Crystal	Space group	Case	Functional	Remark	CBM effective mass [m_e]
TeSO4	C2/c	at 8 GPa	rev-vdW-DF2	-	0.82
C4Te6	P21/c, no. 14	-	MGGAC	-	0.74
Gd2S3-type yttrium oxide	-	-0.8% biaxial strain in the (001) plane	DFT (r2SCAN)	-	0.65
La2STeH2	P-3m1, no. 164	+3% uniaxial strain along [1-100]	PBEsol+D3(BJ)	-	0.36
SBr3	Cm	-	PBEsol+D3	doubtful	2.11
tetragonal CaTiO3	I4/mcm	+1.6% uniaxial strain along [100]	DFT (r2SCAN)	doubtful	0.91
CsKNa2Te2	I-4m2	-	DFT (PBEsol)	-	0.22
Li2MoSe4	Fd-3m	-	vdW-DF-C09	-	0.38